## VWGe2Si2 in C2/m, on the lattice of TaWGe2Si2
HISS results
electronic density of states near the Fermi level (within about 0.2 eV): 0.277 states/eV per atom

## HgSn4Se5 in I4/m
PBEsol results
electronic density of states near the Fermi level (within about 0.2 eV): 0.287 states/eV per atom
arithmetic mean of the Voigt and Reuss shear moduli: 19.41 GPa
E_VRH: 52.26 GPa
second-order elastic constant C11: 93.50 GPa
second-order elastic constant C12: 40.32 GPa
second-order elastic constant C13: 29.12 GPa

## CSi2Ge2 in Cm
r2SCAN results
electronic density of states near the Fermi level (within about 0.2 eV): 0.050 states/eV per atom

## Ti2CuB2 in Cmmm
r2SCAN results
electronic density of states near the Fermi level (within about 0.2 eV): 0.382 states/eV per atom
free-carrier plasma energy averaged over all directions: 3.924 eV
ρ × λ (directional average): 13.98 10⁻¹⁶ Ω m²